Relaxed structures from a DFT study of the gas-phase addition RuOF4 + SiH2Cl2 → Ru(SiH2ClO)ClF4

They can include metastable forms and fragments. Learned potentials proposed many of the starting structures.

A free molecule (2 Cl, 4 F, 2 H, 1 O, 1 Ru and 1 Si atoms, triplet), relaxed in ωB97X-D3(BJ):
11
pbc="F F F"
Ru -0.653 0.286 -1.093
Cl 1.733 0.181 -1.472
F -0.836 -1.13 -2.239
F -0.296 1.682 0.079
F -0.728 1.468 -2.498
F -2.436 0.389 -0.796
O -0.384 -0.905 0.353
Si 0.468 -0.615 1.693
H -0.011 0.474 2.555
H 0.755 -1.869 2.41
Cl 2.388 0.039 1.007

A free molecule (2 Cl, 4 F, 2 H, 1 O, 1 Ru and 1 Si atoms, triplet), relaxed in ωB97X-D3(BJ):
11
pbc="F F F"
Ru -1.27 0.574 -0.184
Cl 0.458 1.932 -1.026
F -2.624 1.097 -1.278
F -1.673 1.882 1.02
F -2.215 -0.65 0.77
F -0.763 -0.751 -1.372
O 0.469 0.344 0.679
Si 1.566 -0.896 0.307
H 1.95 -0.844 -1.11
H 0.9 -2.138 0.736
Cl 3.201 -0.55 1.457
